crystal & case & method & remark & thermodynamic transition level ε(+1/0) relative to the Si valence band maximum [eV] \\
\hline
a regular Si-Si bond with added 2 F near the interface of SiO2 on Si(001) (model 2) & 1.9 Å into the Si from interface 1 & TASK & one site in one model; one charge is only metastable; the defect moves or rebonds away from this site; the same calculation in HSE06 missed its lab check & -3.71 \\